With r2SCAN on r2SCAN+rVV10 geometries, we obtain for one He atom in H-free amorphous silicon oxycarbide with 9 at.% C (Si$_{42}$C$_{10}$O$_{64}$ model) (at one cell's lowest site, centred 3.03 Å from the nearest atom of the undisturbed glass, closest contact He to O 3.03 Å) (remark: not checked against measurements; the glass is a bond-switching model) an E(host + dissolved gas) − E(host) − E(free gas) of 0.00 eV. Calculations on titanium-site sodium ($\mathrm{Na_{Ti}}$) in cubic titanium(III) nitride (No. 225) with RPBE on r2SCAN geometries (remark: not checked against measurements) yield a defect formation energy of dissolved Na, chemical potentials fixed by bulk Na and bulk Ti of 3.01 eV. With DFT-r2SCAN, we obtain for an extra In atom in amorphous silicon oxycarbide with 9% C and no H (charge +3, Fermi level at mid-gap, mean over cells' lowest sites) (remark: not checked against measurements; the glass is a bond-switching model) a heat of solution relative to bulk In of 6.23 eV and an E$_{sol}$ vs. isolated In atom of 3.83 eV. Calculations on one Kr atom in glassy Al$_{2}$O$_{3}$ (at one cell's lowest site, centred 2.33 Å from the nearest atom of the undisturbed glass, closest contact Kr to Al 2.75 Å) with r2SCAN+rVV10 (remark: not checked against measurements; a learned potential made the glass) yield an E(host + dissolved gas) − E(host) − E(free gas) of 1.26 eV and a zero-point energy (ZPE) contribution to the energy of solution of 0.02 eV. With PBEsol on rescaled r2SCAN geometries, we obtain for the carbon interstitial ($\mathrm{C_{i}}$) in tetragonal dititanium nitride (No. 136) (most stable site, C taken from diamond) (remark: not checked against measurements; the lowest interstitial has a host atom off its site, which may take a high barrier to reach; in the undisturbed crystal it would dissolve less, bind to vacancies much more strongly and perhaps move faster) a dissolution energy neglecting zero-point vibrations of -0.42 eV. Calculations on Ru on W's site in W (Pm-3n) (the lowest of the inequivalent sites) with DFT-r2SCAN (remark: not checked against measurements) yield a heat of solution of Ru from bulk ruthenium of -0.02 eV. Calculations on interstitial Mo in amorphous W$_{36}$Si$_{14}$N$_{50}$ (relaxed from the largest voids, mean over sites) with RPBE on r2SCAN geometries (remark: not checked against measurements; a learned potential made the glass; the glass settled further at some sites) yield a heat of solution relative to bulk Mo of 0.69 eV. Calculations on the helium interstitial ($\mathrm{He_{i}}$) in tetragonal copper dialuminide (No. 140) (most stable site, He next to 2 Al, host Al displaced off the lattice sites, He taken from He gas) with RPBE on rescaled r2SCAN geometries (remark: not checked against measurements) yield a dissolution energy neglecting zero-point vibrations of 2.20 eV and a zero-point-corrected dissolution energy (zero-point term from r²SCAN) of 2.27 eV.